Simulation summary

r2SCAN+D3(BJ)-ATM+SOC predicts that neutral interstitial Mo in TaMo₃S₆Se₂ [Pm, no. 6] (24-atom cell, chemical potentials of the pure elements) (remark: doubtful: it includes the strain energy of another functional's geometry) has a defect formation enthalpy ΔHf of 0.52 eV.
optB88-vdW predicts that Te substituting for Br in a sheet of Ca2CuO2Br2 (1 in 8) (remark: doubtful: it includes the strain energy of another functional's geometry) has a substitution energy of 2.86 eV.
GGA-PBE gives NbWTe₄ [Pmn2₁, no. 31] (remark: doubtful: it includes the strain energy of another functional's geometry) a formation energy from the elements of -0.20 eV atom⁻¹.
r²SCAN predicts that neutral antisite Ag on the Sn sublattice (site 1 of 2) in AgCu₃Ni₂Sn₂ [Pm, no. 6] (supercell of 32 atoms) has a near-Fermi-level density of states (DOS, window half-width ≈ 0.4 eV) of 0.428 states/eV per atom.